{"formula": "tetragonal Sr₃Hg₂", "sg": "P4/mbm, No. 127", "xc": "r²SCAN", "unscreened plasma energy of free electrons [eV]": 2.96, "least unscreened plasma energy over polarisations [eV]": 2.67, "lowest plasmon [eV]": 3.99, "width of clear window above plasmon [eV]": 0.00, "plasmonic quality −ε1/ε2 at 633 nm": 1.2, "sunlight absorbed by an opaque piece [%]": 29}